Relaxed structures from a DFT study of one impact of a neutral 25 eV H atom on bare Si(100), with buckled dimers (p(2×2)); incident along the normal, on a line that passes 1.79 Å from Si at the top and 0.84 Å from Si 1.4 Å below the top

They can include metastable forms, forms that only their symmetry keeps from distorting, and reference structures, such as a clean host or a free molecule. Many lattices were held, and may come from another functional. Learned potentials proposed many of the starting structures, and made any amorphous part.

A slab after an impact (32 H and 144 Si atoms), relaxed in r2SCAN with the first 64 atoms held:
176
Lattice="10.8715 10.8715 0 -10.8715 10.8715 0 0 0 25.9" pbc="T T F"
H -1.903 3.509 2
H 3.515 3.532 2.007
H -0.791 4.62 2
H 4.622 4.638 2.007
H -4.622 6.233 2.007
H 0.791 6.251 2
H -3.515 7.339 2.007
H 1.903 7.362 2
H -7.338 8.945 2
H 3.533 8.945 2
H -1.92 8.968 2.007
H 8.951 8.968 2.007
H -6.227 10.056 2
H -0.814 10.074 2.007
H 4.644 10.056 2
H 10.057 10.074 2.007
H -10.057 11.669 2.007
H -4.644 11.687 2
H 0.814 11.669 2.007
H 6.227 11.687 2
H -8.951 12.775 2.007
H -3.533 12.798 2
H 1.92 12.775 2.007
H 7.338 12.798 2
H -1.903 14.381 2
H 3.515 14.404 2.007
H -0.791 15.492 2
H 4.621 15.51 2.007
H -4.622 17.105 2.007
H 0.791 17.123 2
H -3.515 18.211 2.007
H 1.903 18.234 2
Si 0 0 2.928
Si -2.718 2.718 2.928
Si 2.718 2.718 2.928
Si -5.436 5.436 2.928
Si 0 5.436 2.928
Si 5.436 5.436 2.928
Si -8.154 8.154 2.928
Si -2.718 8.154 2.928
Si 2.718 8.154 2.928
Si 8.154 8.154 2.928
Si -5.436 10.872 2.928
Si 0 10.872 2.928
Si 5.436 10.872 2.928
Si -2.718 13.589 2.928
Si 2.718 13.589 2.928
Si 0 16.307 2.928
Si -1.359 1.359 4.287
Si -4.077 4.077 4.287
Si 1.359 4.077 4.287
Si -6.795 6.795 4.287
Si -1.359 6.795 4.287
Si 4.077 6.795 4.287
Si -9.513 9.513 4.287
Si -4.077 9.513 4.287
Si 1.359 9.513 4.287
Si 6.795 9.513 4.287
Si -6.795 12.231 4.287
Si -1.359 12.231 4.287
Si 4.077 12.231 4.287
Si -4.077 14.948 4.287
Si 1.359 14.948 4.287
Si -1.359 17.666 4.287
Si -2.718 5.435 5.623
Si 0.003 8.15 5.624
Si -8.157 10.873 5.622
Si 2.719 10.872 5.623
Si -5.437 13.591 5.624
Si 5.441 13.584 5.624
Si -2.723 16.312 5.625
Si 0.001 19.025 5.623
Si -0.003 2.72 5.658
Si 2.718 5.436 5.659
Si -5.438 8.153 5.656
Si 5.432 8.157 5.659
Si -2.716 10.869 5.658
Si 8.154 10.871 5.659
Si -0.001 13.591 5.658
Si 2.722 16.305 5.655
Si -1.379 4.097 6.999
Si -4.062 6.771 6.99
Si 1.34 6.811 6.999
Si -6.82 9.529 6.989
Si -1.339 9.488 6.993
Si 4.058 9.537 6.999
Si -9.497 12.21 6.993
Si -4.1 12.248 6.99
Si 1.377 12.209 6.992
Si 6.778 12.246 7.002
Si -6.776 14.931 6.998
Si 4.1 14.926 6.99
Si -1.38 14.972 6.991
Si -4.061 17.651 6.999
Si 1.344 17.686 6.987
Si -1.337 20.366 6.993
Si -2.703 8.129 8.339
Si 2.698 8.176 8.347
Si 0.051 10.817 8.346
Si -5.49 10.915 8.338
Si -8.139 13.57 8.344
Si -2.74 13.609 8.339
Si 2.74 13.569 8.34
Si 5.487 16.252 8.347
Si -0.045 16.361 8.338
Si -2.699 19.013 8.345
Si 2.697 19.043 8.346
Si -2.733 2.734 8.357
Si -0.049 5.481 8.356
Si -10.821 10.82 8.353
Si 5.391 10.917 8.36
Si -5.396 16.267 8.356
Si -1.333 1.337 9.605
Si 1.335 4.083 9.602
Si 4.087 6.789 9.608
Si -4.1 9.527 9.58
Si 6.789 9.537 9.609
Si -1.345 12.209 9.58
Si 1.339 14.965 9.578
Si 4.095 17.642 9.585
Si -4.055 4.054 9.814
Si -1.39 6.813 9.809
Si 1.378 9.492 9.815
Si -6.824 12.237 9.797
Si 4.058 12.258 9.81
Si -4.06 14.929 9.804
Si -1.369 17.694 9.798
Si 1.38 20.36 9.815
Si 0.003 2.714 10.93
Si 2.697 5.458 10.919
Si -5.439 8.152 10.906
Si 5.414 8.175 10.93
Si -2.725 10.869 10.903
Si 8.158 10.873 10.929
Si -0.004 13.589 10.9
Si 2.714 16.303 10.907
Si -2.721 5.434 11.215
Si -0.02 8.159 11.205
Si -8.154 10.87 11.217
Si 2.711 10.889 11.205
Si -5.43 13.562 11.186
Si 5.437 13.593 11.216
Si -2.692 16.298 11.188
Si 0 19.024 11.217
Si 4.018 4.15 12.391
Si 1.325 6.638 12.437
Si -4.235 6.801 12.444
Si 6.718 6.848 12.398
Si -6.636 9.508 12.445
Si 4.228 9.547 12.445
Si -1.369 9.675 12.443
Si -4.077 12.066 12.444
Si 1.198 12.244 12.442
Si -1.194 14.946 12.443
Si 4.076 15.109 12.449
Si 1.364 17.509 12.444
Si 1.195 1.339 12.472
Si -1.217 4.066 12.452
Si 9.528 9.673 12.469
Si 6.806 12.089 12.454
Si -2.007 2.007 13.164
Si 1.95 3.405 13.157
Si -7.452 7.454 13.173
Si 3.279 7.59 13.214
Si -3.423 8.859 13.173
Si 7.465 8.916 13.158
Si -2.021 12.892 13.164
Si 2.017 14.298 13.172
Si 4.875 5.99 13.538
Si 0.424 4.987 13.89
Si -5.891 5.897 13.884
Si -4.985 10.417 13.889
Si 5.888 10.444 13.89
Si -0.461 11.335 13.877
Si 10.423 11.317 13.925
Si 0.455 15.858 13.886
